Relaxed structures from a DFT study of Cl on C's site at the Si core of the basal 90° Shockley partial in SiC (P63mc)

They can include metastable forms and reference structures, such as a clean host or a free molecule. Learned potentials proposed many of the starting structures, and made any amorphous part.

The defect in the dipole's cell (C447ClSi448, net moment 1 μB), relaxed in r2SCAN:
896
Lattice="19.5304 -20.1947 -1.4829 17.7455 20.1947 1.5496 0 0 12.3107" pbc="T T T"
C 7.017 -2.982 -0.083
Si 5.341 -2.255 -0.099
C 19.118 -17.967 -0.011
Si 20.913 -17.343 -0.02
C 15.697 -15.42 0.009
C 20.991 -15.449 0
Si 17.469 -14.799 0.008
Si 22.782 -14.826 0.002
C 17.503 -12.906 0.022
C 22.817 -12.921 0.025
Si 15.738 -12.275 0.025
Si 21.044 -12.285 0.025
Si 26.39 -12.319 0.047
C 10.428 -10.418 0.028
C 15.736 -10.396 0.038
C 21.052 -10.39 0.04
Si 13.961 -9.781 0.038
Si 19.27 -9.76 0.042
Si 24.62 -9.748 0.045
C 8.648 -7.955 0.006
Si 10.419 -7.361 0.038
C 31.831 -5.321 0.045
Si 6.939 -4.855 -0.031
C 33.78 -2.816 0.023
C 28.201 -2.582 0.035
Si 32.04 -2.136 0.048
C 26.398 -10.403 0.052
C 13.938 -7.902 0.052
C 19.245 -7.863 0.056
C 24.614 -7.826 0.054
C 29.982 -7.842 0.061
Si 15.692 -7.26 0.059
Si 21.015 -7.231 0.057
Si 26.399 -7.179 0.057
C 10.411 -5.511 0.061
C 15.638 -5.376 0.079
C 20.956 -5.339 0.071
C 26.388 -5.239 0.055
Si 12.136 -4.821 0.081
Si 17.383 -4.728 0.079
Si 22.721 -4.694 0.074
Si 28.195 -4.569 0.05
C 12.081 -2.936 0.126
C 17.264 -2.835 0.096
C 22.582 -2.801 0.097
Si 15.47 -2.219 0.112
Si 20.757 -2.181 0.093
Si 26.191 -2.027 0.086
C 15.24 -0.334 0.137
C 20.54 -0.301 0.096
C 25.785 -0.209 0.129
Si 18.743 0.326 0.101
Si 24.011 0.374 0.101
Si 10.319 -2.41 0.153
Si 13.417 0.278 0.189
C 9.895 -0.576 0.449
C 8.31 -0.56 1.102
Si 7.893 -2.394 1.443
C 2.944 -0.318 1.426
Si 4.768 0.293 1.373
C 4.945 2.184 1.436
Si 6.782 2.767 1.441
Si 18.257 -17.329 1.531
C 23.662 -15.471 1.536
C 18.336 -15.438 1.544
Si 14.836 -14.775 1.55
Si 20.116 -14.81 1.542
Si 7.768 -7.354 1.538
C 7.781 -5.498 1.522
C 4.448 -2.877 1.452
Si 2.727 -2.214 1.46
C 34.912 -0.289 1.54
C 29.682 -0.18 1.488
Si 36.708 0.336 1.531
Si 31.447 0.394 1.528
C 31.602 2.281 1.547
Si 33.372 2.887 1.548
C 6.823 4.676 1.496
Si 10.435 10.429 1.549
C 15.806 12.309 1.536
C 21.103 12.282 1.535
Si 17.592 12.93 1.532
Si 22.875 12.885 1.536
Si 12.249 12.966 1.536
C 17.655 14.823 1.514
C 22.913 14.761 1.514
Si 14.121 15.48 1.52
Si 19.446 15.451 1.507
C 19.57 17.348 1.479
Si 17.831 17.997 1.487
C 14.859 -12.893 1.562
C 20.154 -12.911 1.56
C 25.49 -12.946 1.578
Si 13.091 -12.273 1.564
Si 18.385 -12.282 1.563
Si 23.714 -12.294 1.568
C 13.088 -10.407 1.574
C 18.388 -10.393 1.578
C 23.726 -10.387 1.581
Si 11.312 -9.81 1.57
Si 16.611 -9.765 1.58
Si 21.941 -9.753 1.581
Si 27.292 -9.747 1.59
C 11.3 -7.948 1.578
C 16.584 -7.876 1.595
C 21.926 -7.848 1.593
C 27.298 -7.813 1.594
Si 13.051 -7.301 1.593
Si 18.346 -7.243 1.597
Si 23.704 -7.206 1.595
Si 29.086 -7.172 1.59
C 13.015 -5.427 1.616
C 18.286 -5.356 1.613
C 23.663 -5.305 1.604
C 29.102 -5.229 1.587
Si 9.543 -4.921 1.601
Si 14.746 -4.754 1.622
Si 20.042 -4.713 1.613
Si 30.94 -4.658 1.58
Si 25.443 -4.634 1.605
C 14.643 -2.861 1.649
C 19.912 -2.821 1.628
C 31.029 -2.756 1.566
C 25.344 -2.739 1.614
Si 18.106 -2.2 1.635
Si 34.705 -2.181 1.558
Si 23.467 -2.141 1.624
Si 29.239 -2.018 1.589
C 17.896 -0.315 1.643
C 23.18 -0.274 1.635
Si 21.39 0.342 1.63
C 10.507 2.084 1.645
C 15.927 2.203 1.637
C 21.235 2.233 1.613
C 26.428 2.389 1.601
Si 12.299 2.768 1.641
Si 17.689 2.839 1.621
Si 22.978 2.878 1.607
Si 28.164 3.024 1.56
C 12.235 4.672 1.599
C 17.608 4.728 1.597
C 22.915 4.762 1.59
C 28.179 4.874 1.565
Si 8.629 5.285 1.56
Si 14.018 5.331 1.596
Si 19.374 5.367 1.591
Si 24.663 5.425 1.584
Si 29.949 5.451 1.564
C 8.637 7.217 1.555
C 13.992 7.238 1.574
C 19.337 7.259 1.574
C 24.641 7.298 1.574
C 29.955 7.321 1.573
Si 12.206 7.861 1.567
Si 17.558 7.88 1.572
Si 22.869 7.892 1.572
Si 28.179 7.917 1.573
C 12.211 9.774 1.552
C 17.552 9.771 1.555
C 22.857 9.765 1.56
Si 15.78 10.406 1.551
Si 21.091 10.395 1.554
Si 26.397 10.376 1.566
C 9.559 -3.09 1.664
Si 12.861 -2.261 1.674
Si 16.089 0.31 1.665
Si 26.642 0.527 1.699
C 12.569 -0.379 1.755
Si 10.701 0.183 1.888
Si 7.496 0.206 2.75
C 5.627 -0.361 2.882
Si 6.939 -4.855 3.046
C 7.017 -2.982 2.995
Si 5.341 -2.255 2.979
Si 2.089 0.322 2.975
Si 28.812 0.549 2.992
C 7.688 2.104 2.97
C 2.252 2.214 2.995
Si 4.064 2.827 2.984
Si 5.934 5.331 3.037
C 20.297 14.806 3.05
Si 22.078 15.42 3.044
C 16.921 17.362 3.033
C 19.118 -17.967 3.065
Si 20.913 -17.343 3.057
C 15.696 -15.421 3.086
C 20.991 -15.449 3.077
Si 17.468 -14.799 3.085
Si 22.782 -14.826 3.079
C 17.502 -12.906 3.1
C 22.817 -12.92 3.102
Si 15.737 -12.276 3.103
Si 21.044 -12.285 3.102
Si 26.39 -12.315 3.122
C 10.428 -10.419 3.106
C 15.736 -10.397 3.116
C 21.052 -10.389 3.116
C 26.4 -10.394 3.126
Si 13.961 -9.781 3.116
Si 19.271 -9.759 3.119
Si 24.62 -9.745 3.122
C 8.648 -7.955 3.083
C 13.938 -7.902 3.13
C 19.247 -7.862 3.133
C 24.616 -7.825 3.132
C 29.977 -7.823 3.131
Si 10.419 -7.361 3.116
Si 15.691 -7.26 3.136
Si 21.018 -7.229 3.134
Si 26.401 -7.171 3.133
C 10.411 -5.511 3.138
C 20.962 -5.337 3.147
C 31.826 -5.317 3.118
C 26.385 -5.247 3.139
Si 22.731 -4.688 3.147
Si 28.185 -4.568 3.123
C 33.764 -2.811 3.096
C 28.175 -2.589 3.107
Si 32.002 -2.138 3.094
C 32.275 -0.258 3.069
Si 34.063 0.354 3.076
C 34.221 2.244 3.084
C 23.853 2.261 3.147
C 29.011 2.406 3.087
Si 9.544 2.691 3.137
Si 30.769 2.944 3.088
Si 25.566 2.96 3.139
C 9.528 4.625 3.117
C 14.931 4.711 3.139
C 20.269 4.74 3.132
C 25.543 4.828 3.123
C 30.817 4.819 3.099
Si 11.32 5.296 3.129
Si 16.705 5.354 3.133
Si 22.027 5.382 3.127
Si 27.298 5.464 3.107
C 11.311 7.22 3.108
C 16.67 7.253 3.113
C 21.993 7.268 3.113
C 27.293 7.326 3.111
Si 9.531 7.863 3.094
Si 14.885 7.872 3.11
Si 20.219 7.883 3.11
Si 25.518 7.909 3.112
C 9.537 9.786 3.085
C 14.885 9.772 3.093
C 20.209 9.767 3.095
C 25.511 9.77 3.105
Si 13.109 10.414 3.089
Si 18.441 10.403 3.091
Si 23.739 10.383 3.096
C 13.134 12.327 3.076
C 18.463 12.298 3.073
C 23.741 12.257 3.079
Si 14.929 12.942 3.073
Si 20.24 12.917 3.071
C 14.991 14.838 3.06
Si 16.795 15.464 3.052
C 15.637 -5.377 3.156
Si 12.136 -4.822 3.159
Si 17.382 -4.728 3.155
C 12.081 -2.936 3.204
C 17.261 -2.836 3.172
C 22.606 -2.796 3.157
Si 10.319 -2.41 3.231
Si 15.468 -2.219 3.189
Si 20.774 -2.181 3.161
Si 26.202 -2.046 3.157
C 15.239 -0.334 3.214
C 20.545 -0.301 3.167
C 25.787 -0.217 3.214
Si 18.746 0.325 3.176
Si 24.014 0.369 3.179
C 13.238 2.17 3.191
C 18.592 2.217 3.16
Si 15.011 2.819 3.171
Si 20.345 2.854 3.15
Si 13.417 0.278 3.266
C 9.895 -0.576 3.527
C 8.31 -0.56 4.18
C 4.448 -2.877 4.53
Si 7.893 -2.394 4.521
Si 2.727 -2.214 4.538
C 2.944 -0.318 4.504
Si 4.768 0.293 4.451
C 4.945 2.184 4.514
Si 6.782 2.767 4.519
C 18.029 19.893 4.548
Si 18.258 -17.328 4.607
C 23.662 -15.471 4.613
C 18.337 -15.438 4.621
Si 14.836 -14.775 4.627
Si 20.117 -14.81 4.619
C 14.859 -12.893 4.639
C 20.154 -12.911 4.637
Si 13.091 -12.275 4.642
Si 18.385 -12.281 4.64
Si 23.714 -12.294 4.645
Si 11.312 -9.811 4.648
Si 7.768 -7.354 4.616
C 7.781 -5.498 4.6
C 31.026 -2.754 4.636
Si 34.704 -2.181 4.624
Si 29.235 -2.015 4.593
C 34.91 -0.289 4.613
C 29.659 -0.174 4.557
Si 36.707 0.336 4.606
Si 31.434 0.394 4.596
C 31.598 2.281 4.623
Si 33.369 2.886 4.624
Si 28.161 3.019 4.632
C 6.823 4.675 4.573
C 28.177 4.871 4.641
Si 8.628 5.286 4.638
Si 29.947 5.449 4.64
C 8.637 7.218 4.631
Si 12.204 7.863 4.645
Si 17.558 7.88 4.649
Si 22.869 7.892 4.649
C 12.208 9.778 4.629
C 17.553 9.771 4.633
C 22.857 9.765 4.637
Si 10.432 10.438 4.621
Si 15.78 10.406 4.629
Si 21.091 10.395 4.631
Si 26.397 10.376 4.644
C 15.807 12.308 4.613
C 21.103 12.282 4.613
Si 17.592 12.93 4.61
Si 22.875 12.884 4.614
Si 12.249 12.973 4.612
C 17.657 14.823 4.592
C 22.913 14.761 4.592
Si 14.116 15.485 4.595
Si 19.447 15.451 4.585
C 19.573 17.348 4.557
Si 17.835 17.997 4.565
C 25.49 -12.947 4.653
C 13.087 -10.408 4.652
C 18.388 -10.393 4.654
C 23.726 -10.387 4.657
Si 16.611 -9.765 4.657
Si 21.941 -9.753 4.658
Si 27.292 -9.747 4.668
C 11.3 -7.948 4.656
C 16.584 -7.876 4.672
C 21.926 -7.848 4.67
C 27.298 -7.813 4.67
Si 13.051 -7.301 4.67
Si 18.346 -7.243 4.674
Si 23.704 -7.206 4.672
Si 29.085 -7.171 4.67
C 13.015 -5.427 4.694
C 18.286 -5.356 4.69
C 23.662 -5.305 4.683
C 29.101 -5.229 4.661
Si 9.543 -4.921 4.679
Si 14.746 -4.754 4.699
Si 20.042 -4.713 4.687
Si 30.938 -4.657 4.653
Si 25.442 -4.635 4.681
C 9.559 -3.09 4.742
C 14.643 -2.861 4.727
C 19.912 -2.821 4.696
C 25.341 -2.741 4.697
Si 18.106 -2.199 4.708
Si 23.464 -2.141 4.693
C 17.896 -0.315 4.718
C 23.169 -0.274 4.711
Si 16.089 0.31 4.741
Si 21.385 0.342 4.704
C 10.507 2.084 4.723
C 15.927 2.203 4.713
C 21.233 2.233 4.691
C 26.423 2.39 4.68
Si 12.299 2.768 4.718
Si 17.689 2.839 4.697
Si 22.976 2.879 4.683
C 12.235 4.672 4.676
C 17.608 4.728 4.674
C 22.914 4.763 4.667
Si 14.018 5.332 4.673
Si 19.374 5.367 4.668
Si 24.663 5.426 4.661
C 13.991 7.24 4.652
C 19.337 7.259 4.651
C 24.641 7.298 4.652
C 29.955 7.319 4.65
Si 28.178 7.917 4.651
Si 12.861 -2.262 4.752
C 12.569 -0.379 4.833
Si 26.615 0.527 4.779
Si 10.701 0.183 4.965
Si 7.496 0.206 5.828
C 5.627 -0.361 5.96
C 7.688 2.104 6.047
C 19.117 -17.967 6.143
Si 20.913 -17.343 6.134
Si 6.939 -4.856 6.124
C 7.017 -2.982 6.073
Si 5.341 -2.255 6.057
Si 32.037 -2.134 6.14
C 32.278 -0.254 6.139
Si 2.088 0.322 6.053
Si 34.067 0.357 6.148
Si 28.783 0.565 6.063
C 2.252 2.214 6.073
Si 4.064 2.827 6.062
Si 5.934 5.331 6.113
Si 14.929 12.942 6.149
Si 20.24 12.917 6.148
C 14.991 14.839 6.133
C 20.297 14.806 6.128
Si 22.078 15.42 6.122
Si 16.794 15.464 6.127
C 16.921 17.362 6.107
C 15.698 -15.418 6.164
C 20.991 -15.449 6.154
Si 17.47 -14.797 6.163
Si 22.782 -14.826 6.156
C 17.503 -12.905 6.177
C 22.817 -12.921 6.178
Si 15.737 -12.276 6.18
Si 21.044 -12.285 6.179
Si 26.389 -12.319 6.198
C 10.428 -10.419 6.184
C 15.736 -10.397 6.193
C 21.052 -10.39 6.193
C 26.398 -10.403 6.2
Si 13.961 -9.781 6.194
Si 19.27 -9.76 6.196
Si 24.619 -9.749 6.199
C 8.648 -7.955 6.161
C 13.938 -7.902 6.207
C 19.245 -7.863 6.21
C 24.614 -7.827 6.209
C 29.981 -7.841 6.202
Si 10.419 -7.361 6.194
Si 15.692 -7.26 6.214
Si 21.015 -7.231 6.211
Si 26.399 -7.179 6.209
C 10.411 -5.511 6.216
C 15.638 -5.376 6.233
C 20.956 -5.339 6.223
C 31.829 -5.32 6.191
C 26.387 -5.239 6.223
Si 12.136 -4.821 6.237
Si 17.383 -4.728 6.232
Si 22.721 -4.694 6.22
Si 28.193 -4.568 6.196
C 17.264 -2.835 6.248
C 22.581 -2.8 6.219
C 33.777 -2.815 6.167
C 28.195 -2.58 6.184
Si 20.756 -2.18 6.231
Si 26.184 -2.028 6.227
C 20.537 -0.3 6.242
C 18.589 2.218 6.237
C 34.222 2.245 6.16
C 23.848 2.265 6.226
C 29.009 2.411 6.162
Si 9.544 2.691 6.215
Si 15.011 2.819 6.249
Si 20.341 2.856 6.226
Si 30.768 2.946 6.162
Si 25.563 2.961 6.217
C 9.529 4.625 6.194
C 14.931 4.711 6.217
C 20.267 4.741 6.209
C 25.542 4.827 6.202
C 30.816 4.819 6.177
Si 11.32 5.296 6.206
Si 16.705 5.354 6.21
Si 22.025 5.384 6.203
Si 27.299 5.459 6.186
C 11.311 7.22 6.185
C 16.67 7.253 6.191
C 21.993 7.269 6.19
C 27.294 7.322 6.189
Si 9.531 7.863 6.17
Si 14.885 7.872 6.188
Si 20.219 7.884 6.188
Si 25.519 7.907 6.19
C 9.537 9.786 6.158
C 14.885 9.772 6.17
C 20.208 9.767 6.173
C 25.511 9.769 6.183
Si 13.109 10.414 6.165
Si 18.441 10.403 6.169
Si 23.739 10.383 6.174
C 13.134 12.327 6.151
C 18.463 12.299 6.151
C 23.741 12.257 6.157
C 12.081 -2.936 6.282
Si 10.319 -2.41 6.309
Si 15.47 -2.219 6.266
C 15.241 -0.334 6.291
C 25.753 -0.213 6.286
Si 13.417 0.278 6.344
Si 18.741 0.326 6.251
Si 23.993 0.376 6.251
C 13.238 2.17 6.269
C 9.895 -0.576 6.605
C 8.31 -0.56 7.258
Si 29.445 -1.92 7.419
Si 4.768 0.293 7.528
C 4.447 -2.877 7.608
Si 7.893 -2.394 7.598
Si 2.727 -2.214 7.615
C 2.944 -0.318 7.581
C 29.691 -0.139 7.621
C 4.945 2.184 7.591
Si 6.782 2.767 7.596
C 19.57 17.348 7.634
Si 17.831 17.997 7.642
C 18.026 19.893 7.625
Si 18.26 -17.328 7.685
C 23.662 -15.471 7.691
C 18.338 -15.437 7.698
Si 14.836 -14.776 7.706
Si 20.118 -14.81 7.697
C 14.859 -12.894 7.717
C 20.155 -12.911 7.715
C 25.49 -12.947 7.731
Si 13.091 -12.275 7.719
Si 18.386 -12.281 7.718
Si 23.714 -12.297 7.721
C 13.088 -10.408 7.729
C 18.388 -10.393 7.732
C 23.724 -10.392 7.733
Si 11.312 -9.81 7.725
Si 16.612 -9.765 7.735
Si 21.94 -9.756 7.735
Si 27.289 -9.762 7.74
C 11.301 -7.948 7.733
C 16.584 -7.876 7.75
C 21.922 -7.851 7.747
C 27.289 -7.84 7.734
Si 7.768 -7.354 7.694
Si 13.051 -7.301 7.748
C 7.781 -5.498 7.677
C 29.132 -5.257 7.693
Si 30.949 -4.671 7.723
C 31.065 -2.761 7.704
C 25.283 -2.748 7.746
Si 34.701 -2.179 7.706
C 34.907 -0.287 7.69
Si 36.706 0.337 7.684
Si 31.463 0.417 7.675
C 31.606 2.291 7.699
Si 33.376 2.892 7.701
Si 28.162 3.008 7.714
C 6.823 4.676 7.65
C 22.912 4.768 7.744
C 28.179 4.862 7.722
Si 8.629 5.285 7.715
Si 19.374 5.367 7.746
Si 24.662 5.426 7.739
Si 29.947 5.446 7.719
C 8.637 7.217 7.708
C 13.992 7.238 7.729
C 19.337 7.26 7.729
C 24.641 7.298 7.73
C 29.954 7.317 7.728
Si 12.206 7.861 7.722
Si 17.558 7.88 7.727
Si 22.868 7.892 7.727
Si 28.178 7.916 7.729
C 12.211 9.774 7.706
C 17.552 9.771 7.71
C 22.857 9.765 7.715
Si 10.435 10.43 7.694
Si 15.78 10.406 7.706
Si 21.091 10.395 7.709
Si 26.397 10.376 7.721
C 15.806 12.309 7.69
C 21.103 12.282 7.691
Si 17.592 12.93 7.687
Si 22.875 12.884 7.691
Si 12.248 12.967 7.687
C 17.655 14.824 7.67
C 22.913 14.761 7.669
Si 14.12 15.481 7.669
Si 19.446 15.451 7.662
Si 18.346 -7.243 7.752
Si 23.7 -7.216 7.751
Si 29.082 -7.209 7.751
C 13.015 -5.427 7.771
C 18.286 -5.356 7.768
C 23.649 -5.312 7.759
Si 9.543 -4.921 7.756
Si 14.746 -4.753 7.777
Si 20.041 -4.713 7.766
Si 25.421 -4.653 7.756
C 9.559 -3.09 7.82
C 14.644 -2.861 7.804
C 19.912 -2.82 7.776
Si 12.862 -2.261 7.829
Si 18.105 -2.199 7.787
Si 23.389 -2.135 7.752
C 17.896 -0.314 7.797
C 23.15 -0.266 7.787
Si 16.089 0.31 7.82
Si 21.367 0.348 7.78
Si 26.624 0.518 7.815
C 10.507 2.084 7.8
C 15.926 2.203 7.791
C 21.227 2.237 7.768
C 26.422 2.383 7.757
Si 12.299 2.768 7.796
Si 17.688 2.84 7.775
Si 22.968 2.888 7.757
C 12.235 4.671 7.754
C 17.608 4.728 7.752
Si 14.018 5.331 7.751
C 12.57 -0.379 7.911
Si 10.701 0.183 8.043
Si 7.496 0.206 8.905
C 5.626 -0.36 9.038
Si 5.341 -2.255 9.134
Si 2.088 0.323 9.13
C 7.688 2.104 9.125
Si 4.064 2.827 9.139
C 19.118 -17.967 9.221
Si 20.913 -17.343 9.212
C 15.699 -15.418 9.242
C 20.991 -15.449 9.232
Si 17.47 -14.797 9.241
Si 22.782 -14.826 9.235
C 8.648 -7.955 9.239
Si 6.939 -4.855 9.202
C 7.016 -2.982 9.15
Si 32.019 -2.118 9.25
C 32.276 -0.245 9.223
Si 34.071 0.359 9.23
Si 28.789 0.525 9.187
C 2.252 2.214 9.15
C 34.223 2.247 9.239
C 29.015 2.383 9.244
Si 30.771 2.94 9.244
Si 5.934 5.331 9.191
Si 9.532 7.86 9.248
C 9.539 9.783 9.236
C 14.885 9.771 9.248
Si 13.109 10.412 9.243
Si 18.441 10.403 9.246
C 13.135 12.327 9.229
C 18.462 12.299 9.229
C 23.741 12.257 9.235
Si 14.929 12.942 9.226
Si 20.24 12.917 9.226
C 14.988 14.841 9.213
C 20.297 14.806 9.205
Si 22.078 15.42 9.2
Si 16.794 15.465 9.206
C 16.917 17.363 9.187
C 17.503 -12.905 9.255
C 22.818 -12.921 9.257
Si 15.738 -12.276 9.258
Si 21.044 -12.286 9.257
Si 26.39 -12.319 9.278
C 10.429 -10.419 9.261
C 15.736 -10.396 9.271
C 21.052 -10.39 9.272
C 26.398 -10.402 9.281
Si 13.961 -9.781 9.271
Si 19.27 -9.76 9.274
Si 24.613 -9.757 9.278
C 13.938 -7.902 9.285
C 19.245 -7.863 9.288
C 24.603 -7.847 9.287
C 29.995 -7.85 9.286
Si 10.42 -7.36 9.271
Si 15.692 -7.26 9.291
Si 21.015 -7.232 9.29
Si 26.398 -7.218 9.288
C 10.411 -5.511 9.294
C 15.638 -5.376 9.311
C 20.955 -5.339 9.302
C 26.323 -5.281 9.296
C 31.824 -5.313 9.273
Si 28.186 -5.215 9.283
Si 12.136 -4.821 9.314
Si 17.383 -4.728 9.311
Si 22.72 -4.695 9.302
C 17.264 -2.835 9.328
C 22.583 -2.796 9.314
C 33.764 -2.808 9.251
Cl 28.144 -2.457 9.266
Si 15.47 -2.219 9.344
Si 20.753 -2.179 9.318
Si 25.72 -1.946 9.315
C 20.536 -0.298 9.325
Si 18.74 0.327 9.332
Si 23.958 0.41 9.33
C 13.238 2.17 9.346
C 18.588 2.219 9.316
C 23.837 2.283 9.302
Si 9.544 2.691 9.293
Si 15.011 2.818 9.327
Si 20.34 2.857 9.306
Si 25.564 2.959 9.294
C 9.528 4.625 9.271
C 14.931 4.71 9.294
C 20.267 4.742 9.288
C 25.541 4.826 9.279
C 30.816 4.815 9.256
Si 11.32 5.294 9.284
Si 16.705 5.354 9.288
Si 22.025 5.385 9.283
Si 27.299 5.46 9.263
C 11.312 7.217 9.263
C 16.67 7.253 9.269
C 21.993 7.269 9.268
C 27.293 7.323 9.266
Si 14.886 7.871 9.265
Si 20.219 7.884 9.266
Si 25.519 7.908 9.267
C 20.208 9.768 9.25
C 25.511 9.77 9.261
Si 23.739 10.383 9.252
C 12.081 -2.936 9.359
Si 10.319 -2.41 9.386
C 15.241 -0.334 9.37
C 25.729 -0.164 9.36
Si 13.418 0.278 9.422
C 9.895 -0.576 9.682
C 8.31 -0.56 10.335
Si 4.768 0.293 10.606
C 4.447 -2.877 10.685
Si 7.893 -2.394 10.676
Si 2.727 -2.214 10.693
C 2.943 -0.318 10.659
C 4.945 2.184 10.669
Si 6.782 2.767 10.674
C 6.823 4.675 10.728
C 17.655 14.823 10.747
C 22.913 14.761 10.747
Si 14.118 15.487 10.75
Si 19.446 15.451 10.74
C 19.57 17.348 10.712
Si 17.831 17.998 10.72
C 18.026 19.893 10.702
Si 18.26 -17.328 10.764
C 23.662 -15.471 10.769
C 18.337 -15.437 10.777
Si 14.838 -14.773 10.784
Si 20.117 -14.81 10.775
C 14.86 -12.891 10.795
C 20.155 -12.911 10.793
C 25.49 -12.947 10.81
Si 13.092 -12.274 10.797
Si 18.385 -12.281 10.796
Si 23.714 -12.297 10.802
C 13.088 -10.407 10.807
C 18.388 -10.393 10.81
C 23.724 -10.392 10.816
Si 11.312 -9.81 10.803
Si 16.612 -9.765 10.813
Si 21.94 -9.756 10.814
Si 27.289 -9.762 10.829
C 11.3 -7.948 10.811
C 16.584 -7.876 10.828
C 21.922 -7.851 10.827
C 27.29 -7.84 10.84
Si 7.768 -7.354 10.771
Si 13.051 -7.301 10.826
Si 18.346 -7.243 10.83
Si 23.7 -7.215 10.827
Si 29.083 -7.211 10.821
C 7.781 -5.498 10.755
C 13.015 -5.427 10.849
C 18.286 -5.356 10.846
C 23.649 -5.312 10.84
Si 9.543 -4.921 10.834
Si 20.041 -4.713 10.846
Si 25.421 -4.652 10.842
Si 30.95 -4.672 10.821
C 31.068 -2.764 10.808
Si 34.702 -2.179 10.786
C 34.91 -0.287 10.769
C 29.708 -0.149 10.758
Si 36.708 0.337 10.762
Si 31.471 0.415 10.77
C 21.228 2.237 10.848
C 31.609 2.291 10.782
C 26.427 2.385 10.832
Si 22.97 2.887 10.845
Si 33.378 2.893 10.781
Si 28.166 3.014 10.79
C 12.235 4.671 10.832
C 17.608 4.728 10.83
C 22.912 4.767 10.825
C 28.18 4.866 10.796
Si 8.629 5.285 10.793
Si 14.019 5.33 10.829
Si 19.374 5.367 10.825
Si 24.662 5.426 10.818
Si 29.949 5.448 10.797
C 8.638 7.217 10.787
C 13.994 7.237 10.807
C 19.337 7.26 10.807
C 24.641 7.298 10.808
C 29.955 7.319 10.806
Si 12.208 7.858 10.8
Si 17.558 7.88 10.805
Si 22.868 7.892 10.805
Si 28.179 7.917 10.806
C 12.213 9.769 10.784
C 17.552 9.771 10.788
C 22.857 9.765 10.793
Si 10.438 10.422 10.776
Si 15.78 10.406 10.784
Si 21.091 10.395 10.787
Si 26.397 10.376 10.799
C 15.806 12.309 10.768
C 21.103 12.282 10.768
Si 17.591 12.93 10.765
Si 22.875 12.884 10.769
Si 12.253 12.965 10.767
C 29.134 -5.261 10.868
Si 14.746 -4.753 10.855
C 9.559 -3.09 10.897
C 14.644 -2.861 10.882
C 19.913 -2.82 10.859
C 25.284 -2.747 10.88
Si 12.862 -2.261 10.907
Si 18.105 -2.199 10.867
Si 23.391 -2.135 10.877
C 17.896 -0.315 10.877
C 23.158 -0.266 10.872
Si 16.089 0.31 10.899
Si 21.372 0.348 10.867
Si 26.649 0.525 10.924
C 10.507 2.084 10.878
C 15.926 2.203 10.869
Si 12.299 2.768 10.874
Si 17.688 2.84 10.854
C 12.57 -0.379 10.988
Si 29.444 -1.922 11.071
Si 10.701 0.183 11.121
Si 7.496 0.206 11.983
C 5.626 -0.36 12.115
Si 2.088 0.322 12.208
C 7.688 2.104 12.203
C 2.252 2.214 12.228
Si 4.064 2.827 12.217
C 32.291 -0.256 12.307
Si 34.075 0.357 12.313
Si 28.809 0.569 12.273
C 34.224 2.245 12.318
C 29.016 2.417 12.325
Si 30.774 2.95 12.325
C 9.528 4.625 12.349
C 30.819 4.822 12.334
Si 5.934 5.331 12.269
Si 27.3 5.461 12.339
C 11.312 7.217 12.341
C 16.67 7.253 12.347
C 21.993 7.269 12.347
C 27.294 7.324 12.343
Si 9.532 7.86 12.327
Si 14.885 7.871 12.343
Si 20.219 7.884 12.344
Si 25.519 7.908 12.345
C 9.539 9.783 12.317
C 14.885 9.771 12.326
C 20.208 9.768 12.328
C 25.511 9.77 12.338
Si 13.109 10.412 12.321
Si 18.441 10.403 12.324
Si 23.739 10.383 12.33
C 13.135 12.327 12.309
C 18.462 12.299 12.306
C 23.741 12.257 12.313
Si 14.929 12.942 12.305
Si 20.239 12.917 12.304
C 14.989 14.84 12.29
C 20.297 14.806 12.283
Si 22.078 15.42 12.278
Si 16.794 15.465 12.284
C 16.918 17.363 12.264
C 13.238 2.17 12.424
C 18.59 2.218 12.395
C 23.853 2.264 12.378
Si 9.544 2.691 12.37
Si 15.011 2.818 12.405
Si 20.342 2.856 12.386
Si 25.568 2.958 12.372
C 14.931 4.71 12.373
C 20.268 4.741 12.366
C 25.543 4.826 12.356
Si 11.32 5.294 12.362
Si 16.705 5.354 12.366
Si 22.025 5.384 12.362
C 18.026 19.893 13.781
